Calculated properties

With optB88-vdW on rev-vdW-DF2 geometries, we obtain for an ordered monolayer of the carboxylic acid C13H23F3O2 (R-COOH → RCOO* + H*, R = 12,12,12-trifluorododecyl, H* on a surface anion) on bare rutile TiO2(110) (3.49 molecules per nm², 2 per cell) (remark: this kind of calculation missed its lab check; sensitive to the slab's thickness; such changes were mostly too negative) a Φ_coated − Φ_uncoated (step in E_vac at zero band bending) of -0.62 eV.